Crystal, Case, Theory, Remark, Activation energy for molecular desorption from the Arrhenius equation at 250 °C [eV], Common logarithm of k_des in s⁻¹ for the molecularly adsorbed species leaving intact at 150 °C, Common logarithm of k_des in s⁻¹ for the molecularly adsorbed species leaving intact at 250 °C, Common logarithm of k_des in s⁻¹ for the molecularly adsorbed species leaving intact at 350 °C, Common logarithm of k_des in s⁻¹ for the molecularly adsorbed species leaving intact at 450 °C
amorphous SiO₂ film surface with an areal OH density of 4.1/nm², "tris(dimethylamino)(methyl)silane adsorbed, 1.45 nm² surface unit cell", transition-state theory on optB88-vdW//r2SCAN+rVV10, not checked against measurements; one patch of a glass that a learned potential made; the slab has a lower form, 1.37, 4.1, 7.2, 9.3, 10.8